Calculated properties

HSE06 on r²SCAN geometries gives BeO (space group P6₃mc, #186) (wurtzite structure, in tension along [2-1-10], other stresses relaxed) (remark: the same calculation in r2SCAN missed its lab check; in r2SCAN an instability sets in before the peak) an estimated ideal tensile strength σ_ideal at the r2SCAN peak-stress strain of 46.3 GPa.